{"formula": "otherwise H-covered Si(001)-2×1", "case": "band of the C-Si stretch of SiH2 bonded to C and Cl (mixed with the skeletal bend at C bonded to four Si; one mode per cell) at the reacting site after the step SiH2Cl2(g) → SiH2Cl* + Cl* (at the two atoms of one dimer (bare Si and bare C)), 2.4 nm² cell", "xc": "DFT (PBEsol)", "remark": "the product may have lower forms", "harmonic frequency [cm-1]": 769}
{"formula": "alpha-quartz SiO2", "sg": "P3221, No. 154", "case": "B_Si-Mg_Si pair, charge -1, C1 symmetry, local vibrational mode: the 3rd highest of 4, in a phonon gap", "xc": "HSE06 at r2SCAN's lattice", "remark": "its lab check passed, but had no case like this", "harmonic vibrational frequency [cm-1]": 936}